First-principles data

rhombohedral RbCu₂Ga₃O₆ (space group R-3m, #166) was studied in r²SCAN, where its orientationally averaged coefficient of linear thermal expansion α_L at 300 K from fully quasiharmonic r²SCAN calculations equals 9.3 10⁻⁶/K, its fraction of the positive contribution to thermal expansion canceled by modes with negative Grüneisen parameters at 300 K (r2SCAN) equals 1 %, its lowest principal thermal expansivity at 300 K from r²SCAN equals 8.4 10⁻⁶/K and its r2SCAN linear thermal expansion coefficient (LTEC) along the direction of maximum expansion at 300 K equals 9.2 10⁻⁶/K.
orthorhombic dicobalt silicide (Co₂Si) (space group Pnma, #62) was studied in r²SCAN, where its orientationally averaged coefficient of linear thermal expansion α_L at 300 K from fully quasiharmonic r²SCAN calculations equals 11.0 10⁻⁶/K and its fraction of the positive contribution to thermal expansion canceled by modes with negative Grüneisen parameters at 300 K (r2SCAN) equals 0.00 %. When it is measured, the linear thermal expansion coefficient is 9.4 10⁻⁶/K.